DFT results

Al4 S1 Se2 Te1 (space group P3m1, #156) by PBE+D3(BJ) -> harmonic mean of the directional hole effective masses 0.310 m_e, G_VRH 18.73 GPa, isotropic Young's modulus in the Voigt–Reuss–Hill (VRH) scheme 46.75 GPa, highest Γ-point phonon frequency of the simulation cell 461.6 cm-1, Al2TeSe–Al2SSe mixing energy (P-6m2 endmembers as reference) 20.75 meV per atom
Ga2 In3 N6 Sc1 (space group Cm, #8) by DFT (PBEsol) -> harmonic mean of the directional hole effective masses 0.352 m_e
Cd1 S4 Si1 Zn1 (space group Imma, #74) by DFT (PBE) -> harmonic mean of the directional hole effective masses 1.173 m_e, G_VRH 25.12 GPa, isotropic Young's modulus in the Voigt–Reuss–Hill (VRH) scheme 67.62 GPa, highest Γ-point phonon frequency of the simulation cell 413.5 cm-1, Poisson's ratio ν_H in the Hill approximation 0.346, longitudinal sound speed in the polycrystalline material 5.172 km s⁻¹
As3 Ga5 In1 P3 (space group P31m, #157) by r2SCAN meta-GGA -> harmonic mean of the directional hole effective masses 0.193 m_e, In2PAs–Ga2PAs mixing energy (P3m1 endmembers as reference) 17.14 meV per atom